DFT results

With DFT-PBEsol, we obtain for Nb in Fm-3m (remark: doubtful: it includes the strain energy of another functional's geometry) an energy relative to the body-centred cubic (bcc) structure of 344.2 meV atom⁻¹.
With AM05, we obtain for face-centered cubic Zr (remark: doubtful: it includes the strain energy of another functional's geometry) an energy relative to the body-centred cubic (bcc) structure of -24.57 meV atom⁻¹.